Compound	Space group	Case	Functional	Lowest zone-center optical phonon frequency (negative if imaginary) [cm^-1]
CuAg	I4_1/amd, no. 141	-	HSE12s	107.3
KSrCO3F	P-6m2, no. 187	-	DFT-PBEsol	60.14
YScCSe	P-6m2, no. 187	-	hybrid DFT (HSE06)	81.81
LaMn2Si2	I4/mmm	-	CHGNet 0.3.0 (machine-learned potential)	97.32
Ga3AlN4	R3m	+0.8% uniaxial strain along [11-20]	DFT-PBEsol	102.5
Tl2BaCd2O4	C2/m, no. 12	-	MACE-MPA-0+D3(BJ) (machine-learned potential)	31.23
ordered Zr0.5Ti0.5Br4	P2, no. 3	-	HSE06+D3	24.04
IrRhZnSn	F-43m, no. 216	-	hybrid DFT (HSE06)	136.6